Calculated properties

bare monoclinic ZrO2(001), C atom (in C5H7O2; bonded to O and 2 C; one of 2 alike) of reacted acetylacetone (enol) (split into C5H7O2 (on Zr) and H (on O)), coverage 0.93 per nm² / r²SCAN on r²SCAN+rVV10 geometries (remark: the surface is metastable, as it has a lower form; other products may be lower) / C Bader charge (ground state): 0.77 e / max–min spread in initial-state C 1s chemical shifts among like atoms: 0.06 eV
[Sc(C2HO4)(H2O)5]²⁺(aq), distorted pentagonal bipyramidal, singlet, ligand bound by 2 carboxyl O, protonated at carboxyl O; ligand, in any protonation state: oxalate / ωB97M-V/SMD//B3LYP-D4 with no outer waters / energy of the highest occupied molecular orbital: -10.905 eV / LUMO energy level (E_LUMO, potentially a diffuse state): 0.052 eV / solvation energy ΔE_solv in implicit solvent: -949.8 kJ/mol / magnitude of the dipole moment with the center of mass as origin: 20.33 D
β-Si3N4(0001) with 6.0 F and 6.0 NH per nm², Al atom (bonded to 3 Cl, and to F of the surface) of intact adsorbed AlCl3, surface concentration Γ = 0.67 nm⁻² / r²SCAN on r²SCAN+rVV10 geometries / Al Bader charge (ground state): 2.41 e / Q_Bader of Al (final state, incl. core-hole charge): 2.64 e / Bader electron gain ΔN of the adsorbate in response to core ionization (overestimates the transferred charge): 0.10
α-quartz silicon dioxide (P3_221), Li_i-C_O pair, spin-polarized, total moment 1 μB at charge state +2 and 2 μB at charge state +1, not the lowest-energy structure but a metastable one at charge state +2 / HISS (remark: one charge is never the lowest (negative U); it has rearranged away from the named sites; the pair isn't bound at some charges; such values missed their lab check) / vertical transition energy for radiative electron capture, initial charge state +2: 6.46 eV / vertical excitation energy from the VBM to the defect level, initial charge state +2: 2.51 eV
reaction EtCpH* → (EtCp)* + H* on Al-terminated NiAl(100), EtCpH: 1-ethylcyclopentadiene / RPBE//rev-vdW-DF2 / forward activation barrier from the adsorbed reactant: 0.81 eV / transition-state energy relative to the gas-phase reactant: -0.49 eV
bixbyite indium(III) oxide, N_O-Mg_In pair, charge +1, spin 1/2, on the In site with 6 O at a mean 2.19 Å, about C1 symmetry, nucleus: O with 1 Mg at 2.03 Å and 3 In at 2.13 to 2.23 Å, 3.16 Å from the atom with the most spin / PBEsol on HSE06 geometries / isotropic ¹⁷O HFCC: -6.37 MHz / ¹⁷O anisotropic HFCC A_aniso (A∥ = A_iso + 2A_aniso): -4.03 MHz / e²qQ/h for ¹⁷O: 3.37 MHz / ∫(ρ↑ − ρ↓) dV over the atom's Voronoi cell: 0.026 electrons
InP:Cl (F-43m, N_Cl = 6.1×10²⁰ cm⁻³, 3.12% of P sites), periodic array of neutral dopants, at the undoped r2SCAN+rVV10 lattice, site symmetry m, no spin-orbit coupling / TASK on r²SCAN geometries (remark: not checked against measurements; the host is distorted throughout the cell; one dopant per cell can't show mixed charge states) / number of delocalized host-band carriers per dopant atom: 0.00
tetragonal (P42/nmc) Hf0.5Zr0.5O2 with Y on 6.25% of the cation sites and W on 3.12% of the cation sites, stress-free, one quasi-random Zr15Hf14Y2WO64 cell / r²SCAN+rVV10 / average volume per cation: 33.57 Å^3
RhAl (Pm-3m), Bi migration by the vacancy mechanism, on Rh's site, paired with a vacancy of Rh / r2SCAN meta-GGA (remark: not checked against measurements; may not be converged with the cell's size) / solute–vacancy binding energy (positive = attractive): 0.39 eV
ZnSe (F-43m) with N on 3.12% of the Se sites (6.9×10²⁰ cm⁻³), periodic array of neutral dopants, at the undoped r2SCAN lattice, no spin-orbit coupling / r2SCAN meta-GGA (remark: the same calculation in HSE06 missed its lab check) / computed carrier-induced bandgap shift at matched hole density (undoped host, uniform neutralising background): 0.019 eV / absorption-edge blueshift for the pristine host with as many holes and a uniform compensating background: 0.290 eV / optical effective mass of the undoped host with the same number of holes in a jellium background: 0.698 mₑ / unscreened plasma energy Ep of the host crystal with the same hole density compensated by jellium instead of dopant ions: 1.16 eV
2H-aluminum nitride, vanadium dopant on an Al site, charge 0, spin 1, about C3v symmetry, nucleus: Al with 4 N at 1.88 to 1.90 Å, 3.12 Å from the atom with the most spin, mean of 3 alike / HSE06 hybrid DFT (remark: the isotropic part lacks core polarization) / a_iso(²⁷Al): 4.11 MHz / ²⁷Al dipolar hyperfine coupling b (A∥ = a_iso + 2b): 0.61 MHz
cubic indium(III) phosphide (F-43m), H_i-B_In pair, charge -1, C3v symmetry, local vibrational mode: the 5th highest of 7 found about its light atoms, mostly of atoms other than the defect's H and B, degenerate, in a phonon gap / r2SCAN meta-GGA (remark: the defect has a further local mode, which wasn't calculated) / fraction of the mode's kinetic energy on a P atom 2.07 Å from the defect's B atom (largest fraction among 3 such atoms): 0.18 / mode kinetic energy fraction on the top contributor of 3 nearby P atoms: 0.13 / fraction of the mode's kinetic energy on a nearby P atom (2nd largest contribution among 3 such atoms): 0.11 / squared amplitude of the normalized mass-weighted eigenvector on a P atom 2.07 Å from the defect B, 2nd largest of 3 such values: 0.10 / fraction of the mode's kinetic energy on a nearby P atom (3rd largest contribution among 3 such atoms): 0.07 / fraction of the mode's kinetic energy on a P atom 2.07 Å from the defect's B atom (3rd largest fraction among 3 such atoms): 0.06
N on the Si site near the interface of Si2N2O on Si(001), in the silicon, 3.9 Å away from interface 1 / HISS (remark: one site in one model; the same calculation in HSE06 missed its lab check) / trap energy ET − EV for the 0/-1 transition, referenced to the Si valence band: 1.10 eV
Ga2O3 with an amorphous structure, Ga atom (bonded to 6 O; 3.46 Å from the defect) at an O vacancy holding one H (charge -1; as H on metal; the missing O was bonded to 3 Ga; nearest metals Ga at 1.5 Å, Ga at 1.7 Å, Ga at 2.0 Å, Ga at 3.1 Å and Ga at 3.3 Å) / LAK on r²SCAN geometries (remark: such values missed their lab check; a learned potential made the glass; metals trap two of the electrons) / ⁷¹Ga NMR quadrupolar coupling parameter C_Q: -13.1 MHz
H2O* → OH* + H* on Ru(10-15) precovered with 5.9 C2H5/nm², supercell area of 1.35 nm² / harmonic transition-state theory on optB88-vdW//rev-vdW-DF2 (remark: the same calculation in rev-vdW-DF2 missed its lab check on clean surfaces' barriers; the layer has a lower arrangement that the search missed; the search may have missed a lower arrangement of the layer) / lg(k_fwd/s⁻¹) at 200 °C: 6.0 / lg(k_fwd/s⁻¹) at 300 °C: 7.0 / lg(k_fwd/s⁻¹) at 400 °C: 7.7
isolated Ag(ads) at step B (triangular microfacet) of Re(0001) / transition-state theory on RPBE with r²SCAN+rVV10's prefactor (remark: the same calculation in r2SCAN+rVV10 missed its lab check on barriers; only a scale, as the barrier is under 3 kT) / Γ_hop per path on the terrace at 25 °C: 8.2e+10 s⁻¹ / Γ_hop per path on the terrace at 100 °C: 1.4e+11 s⁻¹ / Γ_hop per path on the terrace at 250 °C: 2.7e+11 s⁻¹ / Γ_hop per path on the terrace at 400 °C: 3.8e+11 s⁻¹
adsorbate-free Rh(111), band of the Mo-F stretch of F bonded to Mo and Rh (the higher in wavenumber of 2 such; one mode per cell) at the reacting site after the step MoF6 → MoF5* + F*, 1.0 nm² surface cell / DFT (PBEsol) (remark: not checked against measurements; the product may have lower forms) / IR intensity per cell with the field normal to the surface: 19 km/mol
hafnium orthosilicate (I4_1/amd), Si_Hf, total spin moment of 0 μB in the 0 charge state and 1 μB in the -1 charge state / DD-r²SCAN / mass-weighted lattice relaxation ΔQ between the 0 and -1 charge states: 5.56 amu^½ Å / ΔR_max between charge states 0 and -1: 0.50 Å
SiGe etching by aqueous HF2⁻ plus NH4⁺ (cluster SiH(OH)2-GeH3, Si-Ge bond broken), associative mechanism, 3 additional explicit waters, preformed etchant complex at 1 mol/L / PBE0-D3(BJ)/SMD//B3LYP-D4 (remark: this method missed its lab check; ωB97M-V's barriers for Ge and SiGe are far above those from measured etch rates) / activation free energy at 25 °C (largest rise from the reactants or any earlier minimum): 51.8 kJ/mol / log10 of the pseudo-first-order Eyring rate constant per bond in s⁻¹ at 25 °C and 1 mol/L preassociated etchant: 3.7
TaAl3 (I4/mmm), D022 structure, in tension along [101], other stresses relaxed / r2SCAN meta-GGA / ε_trans (⊥ load, ⊥ [010]) at ε_axial = +15%: -0.7 % / ε_trans (⊥ load, ⊥ [010]) at ε_axial = +17.5%: -0.3 % / ε_trans (⊥ load, ⊥ [010]) at ε_axial = +20%: 0.5 %
gas-phase dissociative electron attachment e⁻ + B(CH2Ph)Cl2 → BCl2⁻ + CH2Ph / CCSD(T)//ωB97X-D3(BJ) (remark: not checked against measurements) / thermochemical threshold Eth(0 K): 2.55 eV
aqueous HF etching step breaking the Si-O bond of Si(OH)3-OSi(CH3)3 (silylated oxide or low-k film cluster model), plus 3 explicit H2O, etchant conc. 1 M, proceeding associatively / ωB97M-V/SMD//B3LYP-D4 (remark: this method missed its lab check) / ΔE‡_elec(gas) contribution to ΔG‡ (25 °C): 24.6 kJ/mol / continuum solvation component of the Gibbs free energy barrier at 25 °C: -27.2 kJ/mol / zero-point correction to the Gibbs free energy barrier at 25 °C: 7.4 kJ/mol / thermal enthalpy contribution to ΔG‡ at 25 °C: -4.0 kJ/mol / activation entropy term −TΔS‡ at 25 °C: 61.9 kJ/mol
rutile GeO2 (P42/mnm) doped with Mo on 4.17% of the Ge sites (1.5×10²¹ cm⁻³), periodically repeated neutral dopants, lattice constants fixed at the undoped r2SCAN values, no SOC / HSE06 on r²SCAN geometries (remark: not checked against measurements) / spin magnetic moment per dopant atom: 2 Bohr magnetons / site-projected magnetic moment of Mo: 1.68 Bohr magnetons / local magnetic moment on the neighbors of Mo: 0.04 Bohr magnetons
amorphous 1:4:1 indium-gallium-zinc oxide, O atom (bonded to 2 Ga and 1 Zn; 3.69 Å from the defect) at an O vacancy holding two H (charge +2; as one H on metal and a hydroxyl; the missing O was bonded to 1 In, 1 Ga and 1 Zn; nearest metals Ga at 2.0 Å, In at 2.2 Å, Zn at 2.2 Å, Ga at 3.2 Å and Ga at 3.8 Å) / r2SCAN meta-GGA (remark: not checked against measurements; a learned potential made the glass; without the cell's charged background, about 0.2 eV higher per unit of positive charge; with the core hole its sign may differ) / ΔEB(O 1s, initial state) with respect to the pristine-film O average: -0.01 eV / initial-state O 1s core-level binding energy shift relative to the same atom in the defect-free structure: 0.01 eV
H-passivated Si0.5Ge0.5(100)-2×1 (one H on every dimer atom) after an uptake of 3.3 HCl/nm², recoil ejection of Cl from the surface, kick along the outward normal to the Cl atom, which has 1 Cl-Si bond to the surface and is outermost, 1.22 nm² cell at 0 K, one trajectory after a recoil of 4.246 eV, the departing fragment being the kicked atoms with any ligands that hung on them, less any that have broken away / r²SCAN molecular dynamics / restoring (binding) force on the ejecting fragment at 10.69 fs: 2.00 eV/Å / restoring (binding) force on the ejecting fragment at 23.46 fs: 2.47 eV/Å / restoring (binding) force on the ejecting fragment at 38.86 fs: 2.62 eV/Å / restoring (binding) force on the ejecting fragment at 78.46 fs: -0.52 eV/Å / restoring (binding) force on the ejecting fragment at 135.66 fs: 0.73 eV/Å
adsorption of B2H6 on Ta-terminated θ-TaN(0001) (bare), coverage 1.12 per nm², reacted: split into BH (on Ta), 3 × H (on Ta) and BH2 (on Ta), 5 B-H bonds opened / vdW-DF2 (remark: the same calculation in r2SCAN+rVV10 missed its lab check; the surface is metastable, as it has a lower form) / reactive adsorption energy E_ads vs. gas-phase adsorbate (more negative = stronger binding): -4.66 eV
C2H5 adsorbed on Al-terminated Al3Ti(110) precovered with 10.7 C per nm², 1.4 nm² cell / rev-vdW-DF2 (remark: the surface itself rearranges; the layer rearranges into a lower form than its reference; the layer has a lower arrangement that the search missed; may include a further rebuilding of the surface) / shortest C-Al distance (adsorbate C, surface Al): 1.98 Å / length of the longest C-H bond within the adsorbed species: 1.11 Å / internal C-C bond length of the adsorbate: 1.54 Å
zinc-blende gallium(III) phosphide (F-43m), Cr_Ga, charge 0, spin 3/2, about C3v symmetry, nucleus: Ga with 4 P at 2.36 to 2.38 Å, 3.83 Å from the atom with the most spin, mean of 6 alike / DD-PBE0 on HSE06 geometries / ∫(ρ↑ − ρ↓) dV over the atom's Voronoi cell: 0.007 electrons
ordered Sc0.125Al0.875N (Cm), Pd_Al, ordered alloy, 2a site coordinated by 4 N at an average distance of 1.91 Å, under the growth conditions most favorable for this defect, Δμ_Pd = -0.13 eV and Δμ_Al = -2.23 eV relative to the elemental phases / r²SCAN with HSE06 band edges (remark: the host itself is unstable; the chemical potentials are unsure; not checked against measurements) / formation energy at the VBM for charge state +2: 2.52 eV / formation energy at the VBM for charge state +1: 3.36 eV / formation energy at the VBM for charge state 0: 4.94 eV / formation energy at the VBM for charge state -1: 7.36 eV / formation energy at the VBM for charge state -2: 10.75 eV / formation energy for EF in the middle of the band gap: 4.68 eV
additional boron atom in the amorphous Ni55W45 matrix, relaxed from the largest voids, site-averaged / r2SCAN meta-GGA (remark: this method missed its lab check; a learned potential made the glass; single hops understate the barrier to diffusion) / activation energy of the lowest-barrier elementary jump: 1.37 eV
wurtzite GaN (P63mc), Fe on Ga's site next to interstitial Be, charge +2, spin 5/2, about Cs symmetry, nucleus: Ga with 4 N at 1.94 to 1.96 Å, 3.19 Å from the atom with the most spin, mean of 2 alike / r²SCAN on HSE06 geometries (remark: the isotropic part lacks core polarization; in a test radical the isotropic part was over 25% off the all-electron value) / gallium-69 contact hyperfine constant: 7.36 MHz / axial hyperfine coupling constant b of ⁶⁹Ga (with A∥ = a + 2b): 1.19 MHz
(111) facet of CaF2, reaction Ca* + F* + H2(g) → CaH* + HF(g) at a top Ca atom (originally bonded to 7 F), 1.52 nm² supercell / rev-vdW-DF2//r²SCAN+rVV10 (remark: not checked against measurements) / energy of reaction for ligand uptake: 2.46 eV